First-principles data

We ran r²SCAN+rVV10 on SrPbTe2 [I41/amd] and found that its volume is 36 Å³/atom.
We ran r2SCAN on an Al₂Mg₄CaLi₂N₆(1 0 1) slab [P1̄, #2] and found that its surface energy is 1.4 J/m2.
When Zn₅Te₄S [Imm2, #44] is calculated with HSEsol, the energy of formation is -0.6 eV/atom.
When ScGe₂ [Fddd, #70] is calculated with r2SCAN, the shear modulus is 53 GPa and the Young's modulus is 133 GPa.
When Zn₅Ag₅Sr₂ [Pmmm, #47] is calculated with r2SCAN, the energy of formation is -0.2 eV/atom.
When NbTiGdO₆ [P2₁/c, #14] is calculated with r2SCAN, the net moment is 0.0 μB/atom.
We ran r2SCAN on the (10-14) surface of Ni3Ga3Ge2 [R-3m] (no spin) and found that its surface energy is 1.1 J/m2.
We ran r2SCAN on Ac₂O₂S [P3̄m1, #164] and found that its energy of formation is -3.4 eV/atom.
When AlNaGeO₄ [I4̄, #82] is calculated with HSE06, the computed least direct gap is 6.12 eV and the computed band gap with spin-orbit coupling is 5.91 eV.
When ReLiO₂F₄ [P4̄2₁m, #113] is calculated with r²SCAN+rVV10, the net moment is 0.0 μB/atom.
We ran r2SCAN on Ir₂BaO₆ [P6₃/mcm, #193] and found that its volume is 15 Å³/atom.
When Al₂Ni₃Mg₂ [I4/mmm, #139] is calculated with r2SCAN, the volume is 14 Å³/atom.
We ran r2SCAN on BiBO3 [P213] and found that its density is 6.59 g/cm³ and its cohesive energy is 5.29 eV/atom.
When the (110) surface of RbCuHfSeS2 [Cmcm] is calculated with r2SCAN, the surface energy is 0.5 J/m2.
We ran r2SCAN on the neutral silicon vacancy (V_{Si}) in α-Gd₂Si₂O₇ (μ_Si at the Si-rich limit) and found that its defect formation energy is 12.3 eV.
When NbTi₁₄AlO₃₂ [I4̄m2, #119] (spin polarization neglected) is calculated with r²SCAN+U, the volume is 11 Å³/atom.
We ran PBEsol on Ta₂C [P3̄m1, #164] and found that its energy of formation is -0.6 eV/atom. In the lab, Ta2C (cph metal sublattice) shows a formation enthalpy of -210 kJ/mol (298 K).
When RuBaO₃ [Pmn2₁, #31] is calculated with r²SCANh, the energy of formation is -2.0 eV/atom.
When a MnMoZr₂Ge₂(1 1 0) slab [P4̄m2, #115] is calculated with r2SCAN, the surface energy is 1.8 J/m2.
We ran r2SCAN on a Ge₂Sb₂O₉(3 1 1̄) slab [C2/c, #15] and found that its surface energy is 1.0 J/m2.
We ran r2SCAN on InPtSc₂ [P4/mmm, #123] and found that its net moment is 0.0 μB/atom.
We ran r2SCAN on a Ru₂ZrMg(1 1 0) slab [Fm3̄m, #225] and found that its surface energy is 2.0 J/m2.
When WSrRaO₅ [Pnma, #62] is calculated with r2SCAN, the volume is 15 Å³/atom.
When MgAl2GeP4 [I-42m] is calculated with r2SCAN, the shear modulus is 43 GPa and the Young's modulus is 110 GPa.
When the (0001) surface of A-type Y2O3 [P-3m1] is calculated with r2SCAN, the ionization energy is 6.6 eV.
When substitutional lithium on the magnesium site (Li_{Mg}) in AlZn₆Mg₈CuTe₁₆ [I4̄2m, #121] is calculated with r²SCAN, against HSE06's band edges, the defect's acceptor level, above the valence-band top is 0.53 eV, the defect's deepest level, from the nearer band edge is 0.53 eV, the peak energy of the acceptor's emission is 1.47 eV and the defect's classical barrier to capture is 3.21 eV.
We ran r2SCAN on Ti₉PdO₂₀ [I4̄, #82] and found that its volume is 11 Å³/atom.
We ran PBE0 on ZnSr₆Ba₂₃O₃₀ [P1, #1] and found that its volume is 20 Å³/atom.
We ran an optimally tuned hybrid with spin-orbit coupling on NaInSnTeSe6 [C2] and found that its computed band gap is 1.2 eV.
We ran r2SCAN on Ti₆Zr₂EuBa₇O₂₄ [R3m, #160] (remark: the magnetic order is undecided) and found that its largest atomic moment is 6.71 μB, its magnetisation is 0.15 T and its lead of parallel spins over the best other order is 0.0 meV per magnetic atom.
We ran HSEsol on KTaO2 [P63/mmc] and found that its net moment is 0.0 μB/atom.
When TiLi₂B₄ [R3̄m, #166] is calculated with r2SCAN, the density is 2.40 g/cm³, the energy above competing phases is 2 meV/atom, the cohesive energy is 5.27 eV/atom and the states at Fermi level is 0.07 per eV per atom.